Computed values

Si(100)-(2×1), with one OH and one H on each dimer, and every OH on the same side of the row, surface Si atom (bonded to 2 Si, and to N and F of the adsorbate; 2.9 Å below the adsorbate-free surface's top heavy atom) beside reacted NF3 (split into N (on Si) and 3 × F (on Si)), coverage 0.85 per nm²
functional: HSE06 ΔSCF on r2SCAN+rVV10 geometries
remark: other products may be lower
core-level Si 2p3/2 binding energy (from the vacuum level of the adsorbate-free surface, calibrated to one measured line): 105.93 eV
core-level Si 2p3/2 binding-energy shift (relative to the substrate's own line): 2.25 eV

clean NiSi(010) slab (Miller indices referred to the Pnma cell with b shortest), surface Si atom (bonded to 4 Ni and Si, and to C of the adsorbate; 0.2 Å above the adsorbate-free surface's top heavy atom; one of 2 alike) beside reacted InMe3 (split into CH3In (on Ni and Si) and 2 × CH3 (on Si)), coverage = 0.89/nm2
functional: PBEsol ΔSCF on r2SCAN+rVV10 geometries
remark: its lab check passed, but had no case like this; the thin slab distorts; the surface is metastable, as it has a lower form; other products may be lower
core-level Si 2p3/2 binding energy (from the Fermi level, calibrated to one measured line): 99.40 eV
core-level Si 2p3/2 binding-energy shift (relative to the substrate's own line): -0.36 eV

hydroxyl-covered monoclinic HfO2(-111) with OH densities of 2.3 nm⁻² (terminal) and 2.3 nm⁻² (bridging), Si atom (in Cl5Si2; bonded to 3 Cl and Si, and to O of the surface) of reacted Si2Cl6 (split into Cl5Si2 (on Hf and O) and Cl (on Hf)), coverage = 0.76/nm2
functional: PBEsol ΔSCF on r2SCAN+rVV10 geometries
remark: its lab check passed, but had no case like this; other products may be lower
core-level Si 2p3/2 binding energy (from the vacuum level of the adsorbate-free surface, calibrated to one measured line): 107.40 eV

clean W(110), Si atom (in SiH; bonded to H, and to 4 W of the surface) of reacted SiH2Cl2 (split into SiH2 (on W) and 2 × Cl (on W)), coverage = 0.88/nm2
functional: RPBE ΔSCF on r2SCAN+rVV10 geometries
remark: its lab check passed, but had no case like this; other products may be lower
core-level Si 2p3/2 binding energy (from the Fermi level, calibrated to one measured line): 99.42 eV

β-Si3N4 (0001) facet functionalized with NH2 at 6.0/nm² and NH at 6.0/nm², surface Si atom (bonded to 3 N, and to O of the adsorbate; 1.4 Å below the adsorbate-free surface's top heavy atom) beside reacted HCHO (turned into CH4NO (with NH2 from the slab, on Si)), coverage = 0.67/nm2
functional: PBEsol ΔSCF on r2SCAN+rVV10 geometries
remark: its lab check passed, but had no case like this; other products may be lower
core-level Si 2p3/2 binding energy (from the vacuum level of the adsorbate-free surface, calibrated to one measured line): 104.88 eV
core-level Si 2p3/2 binding-energy shift (relative to the substrate's own line): 0.33 eV

gaseous dibromosilane (SiH2Br2), Si atom (bonded to 2 H and 2 Br), one molecule in free space
functional: HSE06 ΔSCF on r2SCAN+rVV10 geometries
core-level Si 2p3/2 binding energy (from the vacuum level, calibrated to one measured line): 108.58 eV
core-level Si 2p3/2 binding-energy shift (relative to Si bonded to 4 H in gaseous SiH4): 1.48 eV

α-cristobalite SiO2 (101) with a trimethylsiloxy grafting density of 2.4 nm⁻² and a surface OH density of 2.4 nm⁻²
functional: r2SCAN ΔSCF on r2SCAN+rVV10 geometries
remark: its lab check passed, but had no case like this; one of several forms of this termination
core-level Si 2p3/2 binding energy (interior line, about 7 Å deep, from the vacuum level, calibrated to one measured line): 107.84 eV
core-level O 1s binding energy (interior line, about 7 Å deep, from the vacuum level, calibrated to one measured line): 537.27 eV

clean Ru(0001), Si atom (in C5H16NSi2; bonded to N and 3 C) of reacted SiMe3(NHSiMe3) (split into C5H16NSi2 (on Ru) and CH3 (on Ru)), coverage = 0.99/nm2
functional: PBEsol ΔSCF on r2SCAN+rVV10 geometries
remark: its lab check passed, but had no case like this; other products may be lower
core-level Si 2p3/2 binding energy (from the Fermi level, calibrated to one measured line): 100.74 eV

bare amorphous InGaZnO4, Si atom (in SiH3; bonded to 3 H, and to O of the surface; one of 2 alike) of reacted Si2H6 (split into H3OSi (with O from the slab, with no bond to the surface) and SiH3 (on O)), coverage 0.86 per nm²
functional: PBEsol ΔSCF on r2SCAN+rVV10 geometries
remark: its lab check passed, but had no case like this; one small patch, and a learned potential made the glass; other products may be lower
core-level Si 2p3/2 binding energy (from the vacuum level of the adsorbate-free surface, calibrated to one measured line): 106.88 eV

bare 4H-SiC(11-20), surface Si atom (bonded to 3 C; 0.3 Å below the surface's top heavy atom; one of 8 alike)
functional: r2SCAN ΔSCF on r2SCAN+rVV10 geometries
core-level Si 2p3/2 binding energy (from the vacuum level, calibrated to one measured line): 105.29 eV
core-level Si 2p3/2 binding-energy shift (relative to the substrate's own line): -0.24 eV
initial-state part of the Si 2p3/2 shift (relative to the substrate's own line): -0.17 eV
final-state (screening) part of the Si 2p3/2 shift (relative to the substrate's own line): -0.07 eV

adsorbate-free cubic-phase TaN(100) with structural distortion, Si atom (in SiH3; bonded to 3 H, and to 2 Ta of the surface; one of 2 alike) of reacted Si2H6 (split into 2 × SiH3 (on Ta)), coverage = 0.65/nm2
functional: RPBE ΔSCF on r2SCAN+rVV10 geometries
remark: its lab check passed, but had no case like this; the thin slab distorts; the surface is metastable, as it has a lower form; the slab is probably too thin, so it may be 0.4 eV off; other products may be lower
core-level Si 2p3/2 binding energy (from the Fermi level, calibrated to one measured line): 100.17 eV

gaseous (di-sec-butylamino)silane (SiH3(NsBu2)), Si atom (bonded to 3 H and N), isolated molecule
functional: PBEsol ΔSCF on r2SCAN+rVV10 geometries
core-level Si 2p3/2 binding energy (from the vacuum level, calibrated to one measured line): 106.31 eV
core-level Si 2p3/2 binding-energy shift (relative to Si bonded to 4 H in gaseous SiH4): -0.79 eV

bare CoSi2(111), ending in a Si-Co-Si trilayer, surface Si atom (bonded to 3 Co and 3 Si, and to C of the adsorbate; 0.6 Å above the adsorbate-free surface's top heavy atom) beside intact adsorbed acetone, coverage 0.91 per nm²
functional: r2SCAN ΔSCF on r2SCAN+rVV10 geometries
remark: its lab check passed, but had no case like this; a bond of the surface opens
core-level Si 2p3/2 binding energy (from the Fermi level, calibrated to one measured line): 99.32 eV
core-level Si 2p3/2 binding-energy shift (relative to the substrate's own line): -0.07 eV
initial-state part of the Si 2p3/2 shift (relative to the substrate's own line): -0.21 eV
final-state (screening) part of the Si 2p3/2 shift (relative to the substrate's own line): 0.14 eV

bare C54-TiSi2(001), surface Si atom (bonded to 3 Si and 4 Ti, and to Al of the adsorbate; 0.6 Å below the adsorbate-free surface's top heavy atom) beside intact adsorbed AlMe2(OiPr), coverage 0.64 per nm²
functional: r2SCAN ΔSCF on r2SCAN+rVV10 geometries
remark: its lab check passed, but had no case like this; the thin slab distorts; the surface is metastable, as it has a lower form; a bond of the surface opens
core-level Si 2p3/2 binding energy (from the Fermi level, calibrated to one measured line): 98.94 eV
core-level Si 2p3/2 binding-energy shift (relative to the substrate's own line): -0.03 eV
initial-state part of the Si 2p3/2 shift (relative to the substrate's own line): -0.15 eV
final-state (screening) part of the Si 2p3/2 shift (relative to the substrate's own line): 0.12 eV

amorphous Al2O3 surface with OH at an areal density of 7.2 nm⁻², Si atom (bonded to 4 Cl, and to O of the surface) of intact adsorbed SiCl4, coverage = 0.90/nm2
functional: r2SCAN ΔSCF on r2SCAN+rVV10 geometries
remark: its lab check passed, but had no case like this; one small patch, and a learned potential made the glass; the surface is metastable, as it has a lower form; a bond of the surface opens
core-level Si 2p3/2 binding energy (from the vacuum level of the adsorbate-free surface, calibrated to one measured line): 108.66 eV

clean Cu(111), Si atom (bonded to 3 H, and to 3 Cu of the surface) of intact adsorbed Si2H6, coverage = 1.14/nm2
functional: RPBE ΔSCF on r2SCAN+rVV10 geometries
remark: its lab check passed, but had no case like this; partly dissociated, with a bond stretched by over 18%; at best metastable, as a reacted form is lower
core-level Si 2p3/2 binding energy (from the Fermi level, calibrated to one measured line): 100.05 eV

clean Mo(110), Si atom (in SiH; bonded to H, and to 3 Mo of the surface; one of 2 alike) of the adsorbed product of the step Si2H6 → SiH3* + SiH3*, coverage = 0.89/nm2
functional: r2SCAN ΔSCF on r2SCAN+rVV10 geometries
remark: its lab check passed, but had no case like this; the product may have lower forms
core-level Si 2p3/2 binding energy (from the Fermi level, calibrated to one measured line): 99.76 eV

H/Si0.5Ge0.5(100)-(2×1) with two H per dimer, one on each atom, surface Si atom (bonded to H and 2 Ge, and to O of the adsorbate; 0.3 Å above the adsorbate-free surface's top heavy atom) beside adsorbed atomic O, coverage = 0.82/nm2
functional: PBEsol ΔSCF on r2SCAN+rVV10 geometries
remark: one random arrangement of the alloy; a bond of the surface opens
core-level Si 2p3/2 binding energy (from the vacuum level of the adsorbate-free surface, calibrated to one measured line): 105.04 eV
core-level Si 2p3/2 binding-energy shift (relative to the substrate's own line): 0.95 eV

Ir(111), with a quarter layer of O in fcc hollows (2×2), Si atom (bonded to O and 3 Ir of the surface) of reacted SiH3 (split into Si (on Ir and O), OH (with O from the slab, with no bond to the surface) and 2 × H (on Ir)), coverage 0.98 per nm²
functional: PBEsol ΔSCF on r2SCAN+rVV10 geometries
remark: its lab check passed, but had no case like this; other products may be lower
core-level Si 2p3/2 binding energy (from the Fermi level, calibrated to one measured line): 100.47 eV

NiAl(110) (clean surface), Si atom (in Cl3Si; bonded to 3 Cl, and to Ni of the surface) of reacted SiCl4 (split into Cl3Si (on Al and Ni) and Cl (on Al and Ni)), coverage = 1.08/nm2
functional: RPBE ΔSCF on r2SCAN+rVV10 geometries
remark: its lab check passed, but had no case like this; other products may be lower
core-level Si 2p3/2 binding energy (from the Fermi level, calibrated to one measured line): 101.54 eV

TiN(100) (clean surface), Si atom (bonded to 3 Cl, and to Ti of the surface) of intact adsorbed Si2Cl6, coverage = 0.86/nm2
functional: PBEsol ΔSCF on r2SCAN+rVV10 geometries
remark: its lab check passed, but had no case like this; partly dissociated, with a bond stretched by over 18%
core-level Si 2p3/2 binding energy (from the Fermi level, calibrated to one measured line): 101.65 eV

gaseous trimethoxy(methyl)silane (SiMe(OMe)3), Si atom (bonded to 3 O and C), one molecule in free space
functional: RPBE ΔSCF on r2SCAN+rVV10 geometries
core-level Si 2p3/2 binding energy (from the vacuum level, calibrated to one measured line): 107.15 eV
core-level Si 2p3/2 binding-energy shift (relative to Si bonded to 4 H in gaseous SiH4): 0.05 eV